Within DD-RSH-CAM, MgS<sub>2</sub>O<sub>7</sub> [P2<sub>1</sub>, no. 4] is found to have a computed electronic band gap of 11.44 eV. Within r²SCAN+rVV10, CsRbPaF<sub>7</sub> [P2/c, no. 13] is found to have a computed electronic band gap of 5.05 eV.